Calculated properties

## trigonal ordered Sn0.125Si0.875 (P3m1, No. 156)
vdW-DF-cx results
density of states within about 0.4 eV of the Fermi energy: 0.090 states/eV per atom

## MnP-type NiGe, (010) face, film thickness 7.0 Å
LDA (VWN) results
density of states within about 0.4 eV of the Fermi energy: 0.557 states/eV per atom